{"formula": "ordered Ga0.75Al0.25As0.5Sb0.5", "sg": "P3m1", "xc": "DFT (LDA)", "C44 [GPa]": 29.91, "Poisson's ratio ν_H in the Hill approximation": 0.260, "H_V (empirical estimate) [GPa]": 5.457, "isotropic aggregate V_P [km s⁻¹]": 4.618, "polycrystalline shear wave velocity [km s⁻¹]": 2.630, "θ_D from elastic constants [K]": 297.6}
{"formula": "ordered TiTa0.5Nb1.5", "sg": "Cmmm", "xc": "hybrid DFT (HSE06)", "remark": "without LO-TO splitting", "top zone-centre optical mode [1/cm]": 223}